DFT results

Task: estimate the SevenNet-l3i5 (machine-learned potential) result for LaIrInGa4 [P4/mmm].
Answer: bulk modulus 82 GPa

Q: What does vdW-DF3-opt2 give for CaGeSe2 [Fd-3m]?
A: The bulk modulus is 56 GPa.

Task: estimate the MACE-MPA-0 (machine-learned potential) result for Ni4Cd3Al [I4/mmm].
Answer: bulk modulus 117 GPa

Q: What does MACE-MPA-0 (machine-learned potential) give for NiAg6Al [P4/mmm]?
A: The bulk modulus is 91 GPa.

Task: estimate the GGA-PBEsol result for Mg6TiS8 [Fm-3m].
Answer: bulk modulus 69 GPa

Task: estimate the EAM (force field) result for Co5Ni [Cmmm].
Answer: bulk modulus 177 GPa

Task: estimate the PET-OMat-S (machine-learned potential) result for SnV2O6 [C2/c].
Answer: bulk modulus 90 GPa

Task: estimate the PET-OMat-S (machine-learned potential) result for Re5Fe [Cmmm] (with the lattice vectors of Mn5Fe).
Answer: bulk modulus 952 GPa

Q: What does DFT-LDA give for Rb4PtAs2 [R-3m]?
A: The bulk modulus is 22 GPa.

Task: estimate the SevenNet-0 (machine-learned potential) result for Ti5GeSi2 [I4/mcm].
Answer: bulk modulus 138 GPa

Task: estimate the PET-MAD-S 1.6 (machine-learned potential) result for MgAu2SiS2Se2 [C2].
Answer: bulk modulus 25 GPa

Task: estimate the r2SCAN meta-GGA result for BeGeN2 [I-42d].
Answer: bulk modulus 207 GPa

Task: estimate the MACE-MPA-0 (machine-learned potential) result for CoFe3N4 [Pc].
Answer: bulk modulus 84 GPa

Q: What does rVV10 give for C8H9N3O2Se2 [P-1] (with the lattice vectors of C8H9N3O2S2)?
A: The bulk modulus is 24 GPa.

Q: What does MACE-MPA-0 (machine-learned potential) give for Fe2PtCo2Ni2 [C2/m]?
A: The bulk modulus is 197 GPa.

Task: estimate the GGA-PBEsol result for Gd3Co2Zn [P4/mmm] (remark: doubtful).
Answer: bulk modulus 77 GPa

Q: What does PET-OMat-S (machine-learned potential) give for CrFe5Pd2 [I4/mmm]?
A: The bulk modulus is 135 GPa.

Q: What does GGA-PBEsol give for MoNi4 [R-3m] (with the lattice vectors of MoPd4)?
A: The bulk modulus is 31 GPa.

Q: What does GGA-PBEsol give for ScTiPbN [P-3m1]?
A: The bulk modulus is 122 GPa.

Q: What does SevenNet-l3i5 (machine-learned potential) give for Hf3Pt2PdAl3 [P-62m]?
A: The bulk modulus is 155 GPa.

Task: estimate the GGA-PBEsol result for UCoSb [F-43m] (remark: doubtful).
Answer: bulk modulus 133 GPa

Q: What does GGA-PBEsol give for TiV5W2 [I4/mmm]?
A: The bulk modulus is 214 GPa.

Task: estimate the PET-OMat-S (machine-learned potential) result for HfAgSi2 [P4/nmm].
Answer: bulk modulus 121 GPa

Task: estimate the r2SCAN meta-GGA result for V2Pd3Au3 [Fmmm].
Answer: bulk modulus 143 GPa

Q: What does MACE-MPA-0 (machine-learned potential) give for Ag2ZnSnS4 [P-42c]?
A: The bulk modulus is 51 GPa.

Q: What does GGA-PBEsol give for MgCo2Pb [P4/mmm] (with the lattice vectors of MgCo2Sn)?
A: The bulk modulus is 167 GPa.

Q: What does r2SCAN+rVV10 give for 1T-TaSe2 [P-3m1]?
A: The bulk modulus is 42 GPa.
Experiment gives TaSe2 (phase not stated) a bulk modulus of 44 GPa.

Q: What does MEAM (force field) give for Mn3Fe2Co2 [R3m]?
A: The bulk modulus is 168 GPa.

Task: estimate the SevenNet-l3i5 (machine-learned potential) result for Ni2Al [I4/mmm].
Answer: bulk modulus 200 GPa

Task: estimate the SevenNet-0 (machine-learned potential) result for Ti2Al2WRu3 [P4mm].
Answer: bulk modulus 200 GPa

Task: estimate the r2SCAN meta-GGA result for CuMoO4-III [P-1] (remark: not the ground state).
Answer: bulk modulus 106 GPa
Measurements on CuMoO4 (P-1) find a bulk modulus of 67 GPa (α, powder, second-order Birch-Murnaghan fit, B0' fixed at 4, high-pressure XRD).

Q: What does r2SCAN meta-GGA give for Li2CdSiSe2Te2 [Fmm2]?
A: The bulk modulus is 33 GPa.